Computed values

[DFT-r2SCAN] N_O in amorphous In-Ga-Zn-O (In:Ga:Zn = 1:1:4), O site originally coordinated by two Ga at 1.85 and 1.85 Å and one Zn at 1.92 Å (remark: a learned potential made the glass; not checked against measurements, and a related check on crystals missed; one site in one model): O vacancy filling energy relative to ½N2 (q = 0 empty, q = -1 filled, EF at the CBM, negative if exothermic) = -0.31 eV, O vacancy filling energy relative to ½N2 (q = +2 empty, q = -1 filled, EF at the CBM, negative if exothermic) = -0.22 eV
[DFT-r2SCAN] one Cl atom replacing one O atom in amorphous In-Zn oxide (In:Zn atomic ratio 2:1), mean across sites (remark: a learned potential made the glass; not checked against measurements; the sites that gave a value needn't be typical): O vacancy filling energy relative to ½Cl2 (q = 0 empty, q = +1 filled, EF at the CBM, negative if exothermic) = -2.51 eV
[DD-PBE0] Cl on O's site in amorphous In-Ga-Zn oxide (In:Ga:Zn = 1:1:2), at an O site originally bonded to Zn at 1.93 Å, Zn at 2.01 Å, In at 2.08 Å, Zn at 2.11 Å (remark: a learned potential made the glass; not checked against measurements; one site in one model): O vacancy filling energy relative to ½Cl2 (q = 0 empty, q = +1 filled, EF at the CBM, negative if exothermic) = -0.99 eV, O vacancy filling energy relative to ½Cl2 (q = +2 empty, q = +1 filled, EF at the CBM, negative if exothermic) = -2.70 eV
[DD-PBE0] F on O's site in amorphous In-Zn oxide (In:Zn = 1:3), at an O site originally bonded to Zn at 1.95 Å, Zn at 2.00 Å, Zn at 2.03 Å, In at 2.05 Å (remark: a learned potential made the glass; not checked against measurements; one site in one model): O vacancy filling energy relative to ½F2 (q = 0 empty, q = +1 filled, EF at the CBM, negative if exothermic) = -3.60 eV, O vacancy filling energy relative to ½F2 (q = +2 empty, q = +1 filled, EF at the CBM, negative if exothermic) = -4.66 eV
[DFT-HSE06] N on O's site in amorphous In-Zn oxide (In:Zn = 5:1), at an O site originally bonded to Zn at 1.97 Å, Zn at 2.01 Å, In at 2.16 Å, In at 2.18 Å (remark: a learned potential made the glass; not checked against measurements, and a related check on crystals missed; one site in one model): O vacancy filling energy relative to ½N2 (q = 0 empty, q = -1 filled, EF at the CBM, negative if exothermic) = 0.38 eV, O vacancy filling energy relative to ½N2 (q = +2 empty, q = -1 filled, EF at the CBM, negative if exothermic) = 1.66 eV
[DFT-r2SCAN] substitutional Cl at the O site in amorphous InGaZnO4 quenched at 3 K/ps, parent site O, CN = 4: Zn (1.98 Å), In (2.15, 2.17, 2.19 Å) (remark: a learned potential made the glass; not checked against measurements; one site in one model): O vacancy filling energy relative to ½Cl2 (q = 0 empty, q = +1 filled, EF at the CBM, negative if exothermic) = -2.36 eV, O vacancy filling energy relative to ½Cl2 (q = +2 empty, q = +1 filled, EF at the CBM, negative if exothermic) = -1.29 eV
[DD-PBE0] N_O in amorphous In-Ga-Zn-O (In:Ga:Zn = 4:2:3), O site, defect-free cell: d(O–Ga) = 1.88 Å, d(O–Zn) = 2.05, 2.06 Å, d(O–In) = 2.41 Å (remark: a learned potential made the glass; not checked against measurements, and a related check on crystals missed; one site in one model): O vacancy filling energy relative to ½N2 (q = 0 empty, q = -1 filled, EF at the CBM, negative if exothermic) = -1.06 eV, O vacancy filling energy relative to ½N2 (q = +2 empty, q = -1 filled, EF at the CBM, negative if exothermic) = -2.23 eV
[DFT-r2SCAN] N on O's site in amorphous In-Zn oxide (In:Zn = 1:2), at an O site originally bonded to Zn at 1.95 Å, Zn at 1.98 Å, In at 2.17 Å, In at 2.28 Å (remark: a learned potential made the glass; not checked against measurements, and a related check on crystals missed; one site in one model; in a larger cell the conduction band may take its electrons): O vacancy filling energy relative to ½N2 (q = 0 empty, q = -1 filled, EF at the CBM, negative if exothermic) = 1.48 eV, O vacancy filling energy relative to ½N2 (q = +2 empty, q = -1 filled, EF at the CBM, negative if exothermic) = 3.67 eV
[HISS] F_O in amorphous In-Ga-Zn-O (In:Ga:Zn = 2:1:1), O site originally coordinated by two Ga at 1.86 and 1.90 Å and one In at 2.05 Å (remark: a learned potential made the glass; not checked against measurements; one site in one model): O vacancy filling energy relative to ½F2 (q = 0 empty, q = +1 filled, EF at the CBM, negative if exothermic) = -4.28 eV, O vacancy filling energy relative to ½F2 (q = +2 empty, q = +1 filled, EF at the CBM, negative if exothermic) = -5.02 eV
[DFT-r2SCAN] Cl_O in amorphous In-Ga-Zn-O (In:Ga:Zn = 2:1:2), O site originally coordinated by Zn (1.98 Å) and two In (2.08 and 2.09 Å) (remark: a learned potential made the glass; not checked against measurements; one site in one model): O vacancy filling energy relative to ½Cl2 (q = 0 empty, q = +1 filled, EF at the CBM, negative if exothermic) = -2.50 eV, O vacancy filling energy relative to ½Cl2 (q = +2 empty, q = +1 filled, EF at the CBM, negative if exothermic) = -1.79 eV
[HISS] amorphous In2O3 with one O atom replaced by N, O site originally coordinated by three In atoms at 2.07, 2.08 and 2.14 Å (remark: a learned potential made the glass; not checked against measurements, and a related check on crystals missed; one site in one model): O vacancy filling energy relative to ½N2 (q = 0 empty, q = -1 filled, EF at the CBM, negative if exothermic) = 0.83 eV, O vacancy filling energy relative to ½N2 (q = +2 empty, q = -1 filled, EF at the CBM, negative if exothermic) = 1.32 eV
[HISS] Cl_O in amorphous In-Ga-Zn-O (In:Ga:Zn = 3:1:1), site: O, original coordination: 4 In (2.10, 2.18, 2.23, 2.40 Å) (remark: a learned potential made the glass; not checked against measurements; one site in one model): O vacancy filling energy relative to ½Cl2 (q = 0 empty, q = +1 filled, EF at the CBM, negative if exothermic) = -2.53 eV, O vacancy filling energy relative to ½Cl2 (q = +2 empty, q = +1 filled, EF at the CBM, negative if exothermic) = -2.72 eV
[HSE06 (relaxed in HSE06)] N_O in amorphous In-Ga-Zn-O (In:Ga:Zn = 2:1:3), parent site O, CN = 4: Ga (1.87 Å), Zn (1.97, 2.02, 2.20 Å) (remark: a learned potential made the glass; not checked against measurements, and a related check on crystals missed; one site in one model): O vacancy filling energy relative to ½N2 (q = 0 empty, q = -1 filled, EF at the CBM, negative if exothermic) = 0.27 eV, O vacancy filling energy relative to ½N2 (q = +2 empty, q = -1 filled, EF at the CBM, negative if exothermic) = 1.08 eV
[HISS] one N atom replacing one O atom in amorphous In-Ga oxide (In:Ga atomic ratio 3:1), O site originally coordinated by Ga (1.82 Å) and two In (2.23 and 2.24 Å) (remark: a learned potential made the glass; not checked against measurements, and a related check on crystals missed; one site in one model): O vacancy filling energy relative to ½N2 (q = 0 empty, q = -1 filled, EF at the CBM, negative if exothermic) = 0.10 eV, O vacancy filling energy relative to ½N2 (q = +2 empty, q = -1 filled, EF at the CBM, negative if exothermic) = -0.84 eV
[DD-PBE0] one N atom replacing one O atom in amorphous In-Zn oxide (In:Zn atomic ratio 1:1), O site coordinated by two Zn (1.96, 2.22 Å) and two In (2.09, 2.14 Å) in the pristine host (remark: a learned potential made the glass; not checked against measurements, and a related check on crystals missed; one site in one model): O vacancy filling energy relative to ½N2 (q = 0 empty, q = -1 filled, EF at the CBM, negative if exothermic) = 0.86 eV, O vacancy filling energy relative to ½N2 (q = +2 empty, q = -1 filled, EF at the CBM, negative if exothermic) = 1.05 eV
[DD-PBE0] one F atom replacing one O atom in amorphous Ga-Zn oxide (Ga:Zn atomic ratio 1:1), O site originally coordinated by Ga (1.79 Å) and two Zn (1.90 and 1.95 Å) (remark: a learned potential made the glass; not checked against measurements; one site in one model): O vacancy filling energy relative to ½F2 (q = 0 empty, q = +1 filled, EF at the CBM, negative if exothermic) = -3.42 eV, O vacancy filling energy relative to ½F2 (q = +2 empty, q = +1 filled, EF at the CBM, negative if exothermic) = -6.25 eV